| Crystal | Space group | System | Theory | Remark | Result |
|---|---|---|---|---|---|
| titanium silicide (TiSi2) | Cmcm, #63 | phosphorus interstitial (P_{i}), other low-lying configuration, P substitutes for a kicked-out Si, 3 Si and 4 Ti nearest neighbours, Si sublattice distorted, 0.35 Å off nearest ideal Si site | r2SCAN meta-GGA | not checked against measurements; the lowest interstitial has a host atom off its site, which may take a high barrier to reach | relative energy above the r2SCAN lowest-energy site, where P has 2 Si and 6 Ti nearest neighbors and host Si atoms are relaxed off their lattice sites, no ZPE 0.12 eV |
| TiC | Fm-3m | interstitial N, another low site, N takes a site of C and pushes that atom out, N next to 6 Ti and 1 C, host C displaced off the lattice sites, 0.17 Å from the nearest ideal C site | r2SCAN meta-GGA | not checked against measurements; the lowest interstitial has a host atom off its site, which may take a high barrier to reach | energy above the r2SCAN most stable configuration, 6-fold Ti-coordinated N with host C shifted from its lattice positions, ZPE not included 0.17 eV |
| Ta2N | P-31m | interstitial C, another low site, C takes a site of N and pushes that atom out, C next to 6 Ta, host N displaced off the lattice sites, 0.04 Å from the nearest ideal N site | RPBE on rescaled r2SCAN geometries | not checked against measurements; the lowest interstitial has a host atom off its site, which may take a high barrier to reach | energy above the r2SCAN most stable configuration, 6-fold Ta-coordinated C with host N shifted from its lattice positions, ZPE not included 0.07 eV |
| Co | Fm-3m, #225 | bromine interstitial (Br_{i}), ferromagnetic, a further low-energy configuration, Br takes over an Co site and displaces the original Co atom, Br surrounded by 9 Co, host Co pushed off the lattice sites, 0.48 Å from the nearest ideal Co position | r2SCAN on rescaled RPBE geometries | not checked against measurements; the small cell strains the interstitial, raising its energy; this functional tends to overestimate metals' moments | relative energy above the RPBE most stable site (Br next to 6 Co, host Co displaced off the lattice sites), without zero-point energy 0.36 eV |